DFT results

Q: What does r2SCAN give for hexagonal Ce$_2$Co$_3$Ga (space group P6$_3$/mmc)?
A: The magnetization M is 0.0 Bohr magnetons per atom.

Q: What does r2SCAN+rVV10 give for monoclinic Hf$_4$Ge$_7$MoF$_{32}$ (space group Pm) (remark: the magnetic order is undecided)?
A: The magnetization M is 0.1 Bohr magnetons per atom.

Task: estimate the r2SCAN result for hexagonal Th$_2$Fe$_2$Cl (space group P6$_3$/mmc) (remark: the magnetic order is undecided).
Answer: magnetization M 0.0 Bohr magnetons per atom

Task: estimate the r2SCAN result for orthorhombic NiPtCuIn (space group Pmmm).
Answer: magnetization M 0.0 Bohr magnetons per atom

Task: estimate the r2SCAN result for monoclinic NiRuP$_6$ (space group C2/m).
Answer: magnetization M 0.0 Bohr magnetons per atom

Q: What does r2SCAN give for trigonal Hf$_2$TaW$_2$C$_5$ (space group P3m1)?
A: The magnetization M is 0.0 Bohr magnetons per atom.

Task: estimate the r2SCAN result for ScPd2Sb (space group Fm-3m).
Answer: magnetization M 0.0 Bohr magnetons per atom

Q: What does r2SCAN give for Zn2AlSiPSe4 (space group C2221)?
A: The magnetization M is 0.0 Bohr magnetons per atom.